Compound; Space group; Theory; Result
VAgLi2S4; #111; r2SCAN+rVV10; "E above hull 37 meV atom⁻¹; cohesive energy 3.92 eV atom⁻¹; crystal density 2.48 g/cc"
VFeAl; I4mm; r2SCAN meta-GGA; "R(450 nm) 52 %; R(550 nm) 50 %; R(633 nm) 54 %; R(650 nm) 55 %"